one H2 molecule on freestanding O-doped porous monolayer h-BN (one N and the three adjacent atoms removed, O substituting for the 6 rim atoms)
functional: transition-state theory on RPBE-D3(0) on r²SCAN+rVV10 geometries
remark: not checked against measurements; rough, by a factor of ten or more; no tunnelling
common logarithm of the passage rate in s⁻¹ through one opening from gas at 1 bar and 25 °C: 1.0
common logarithm of the passage rate in s⁻¹ through one opening from gas at 1 bar and 400 °C: 4.7